First-principles data

According to r2SCAN, MgHfCo2 (P4/mmm) has a calculated band gap with SOC of 0.00 eV.
At the r2SCAN level, Ca3Au8Ge3 (C2/m) shows a calculated band gap with SOC of 0.00 eV.
At the r2SCAN level, Ag8TeSe2 (Cm) shows a calculated band gap with SOC of 0.00 eV.
According to r2SCAN, La2Pt4Ge3P (Pm) has a calculated band gap with SOC of 0.00 eV.
At the r2SCAN level, Rb2Na2CmO4 (C2/m) shows a calculated band gap with SOC of 0.52 eV.
At the r2SCAN level, RuRhZnSb (F-43m) shows a calculated band gap with SOC of 0.00 eV.
According to r2SCAN, Ni5Pt (P-62m) has a calculated band gap with SOC of 0.00 eV.
At the HSE06 level, Ta2S3 (P2_1/m) shows a calculated band gap with SOC of 0.00 eV.
According to r2SCAN, Cu3Au2Zn6 (Imm2) has a calculated band gap with SOC of 0.00 eV.
According to r2SCAN, NiPd4Pt2 (Cmmm) has a calculated band gap with SOC of 0.00 eV.
At the r2SCAN level, RhPt (C2/m) shows a calculated band gap with SOC of 0.00 eV.
According to r2SCAN, LaTa4O12 (Im-3m) has a calculated band gap with SOC of 0.00 eV.
At the r2SCAN+U level, EuAmZrTiO6 (F-43m) shows a calculated band gap with SOC of 0.00 eV.
According to r2SCAN, Sc4CSb2N (P-3m1) has a calculated band gap with SOC of 0.00 eV.
According to r2SCAN, Hf2Nb3Si4 (P2_1/c) has a calculated band gap with SOC of 0.00 eV.
According to HSE06, SbAs2P (P4mm) has a calculated band gap with SOC of 0.00 eV.